DFT results

formula & symmetry & case & functional & remark & result \\
\hline
Ca5 In1 Zn2 & I4/mcm & (0 0 1) slab, terminated by a half layer of In, with 2 Ca beneath & r²SCAN & - & surface relaxation Δz of the outer In atoms (relative to the slab center, outward positive) -0.60 Å \\
orthorhombic MgB$_{12}$C$_{2}$ & - & N$_{C}$ & r2SCAN with HSE06 band edges & - & no. of unpaired electrons for defect charge +1 0.00; no. of unpaired electrons for defect charge 0 1; no. of unpaired electrons for defect charge -1 0.00 \\
chalcopyrite ZnSnP$_{2}$ & - & (1 1 0) slab, P-terminated, with ZnSn beneath & r²SCAN & - & depth of empty surface states below the conduction band minimum 0.41 eV; tensile surface stress τ averaged over in-plane directions 0.5 N/m \\
GaP & - & Sb migration by the interstitial mechanism, zinc-blende, charge -1 & HSE06 & - & 3D migration barrier 1.79 eV \\
Ir3Si5 & P21/c & - & r²SCAN & - & formation enthalpy -0.7 eV per atom \\
W2SeS3 & Pm & V on W's site, site 1b at 0.49 0.5 1.0 & r2SCAN+rVV10 with HSE06 band edges & - & (0/1-) acceptor level above the valence band 0.10 eV; (0/1-) acceptor level below the conduction band 1.44 eV \\
S7 Sb2 Ta2 & Imm2 & v$_{Ta}$, site 2a at 0 0 0, in the growth that favours it most & r2SCAN+rVV10 with HSE06 band edges & further charges may be stable & formation energy E$_{f}$ of the defect with charge +1 for a Fermi level at the top of the valence band 1.00 eV; formation energy E$_{f}$ of the defect with charge -1 for a Fermi level at the top of the valence band 1.67 eV; formation energy E$_{f}$ of the defect with charge -3 for a Fermi level at the top of the valence band 2.67 eV \\
Ca3 N1 P1 & Pm$\bar{3}$m & v$_{N}$ & r2SCAN with HSE06 band edges & further charges may be stable; The perfect crystal gains by a distortion that a defect or a carrier set off in another calculation, so it is probably unstable at 0 K, and these numbers are for the undistorted form & no. of unpaired electrons for defect charge +2 1; no. of unpaired electrons for defect charge +1 0.00 \\